Simulation summary

Calculations on cubic Dy₃HgC (Pm-3m, cubic) with r2SCAN+rVV10 yield a dysprosium d-orbital projected density of states at the Fermi energy of 1.07 per eV per Dy atom.
With r2SCAN+rVV10, we obtain for triclinic Cs₇Fe₃O₈ (P1, triclinic) a ρ of 4.98 g/cm^3, an energy relative to competing phases of 50 meV/atom and an atomisation energy per atom of 4.00 eV/atom.
Calculations on monoclinic K₂CoGaO₄ (C2, monoclinic) with r2SCAN+U yield an E_form of -1.8 eV/atom.
In experiments on BiOBr (matlockite, P4/nmm), the band gap is 2.7 eV (indirect, approximate value). With HSEsol, we obtain for orthorhombic BiOBr (Pnma, orthorhombic) a calculated VBM–CBM gap of 3.6 eV.